First-principles data

At the r2SCAN+rVV10 level, Fm-3m RbCl(100) with a Pm-3m HoRh(110) overlayer shows a shortest interfacial contact distance of 2.89 Å and an interface dipole potential of 1.99 eV.